First-principles data

We ran ωB97X-D3(BJ) on gaseous MoCl2(CO)3⁻ (doublet, anion of: tricarbonyldichloromolybdenum) and found that its minimum C-Mo-Cl angle is 88 °, its largest ∠C–Mo–Cl is 174 ° and its angle subtended at Mo by two Cl atoms is 95 °.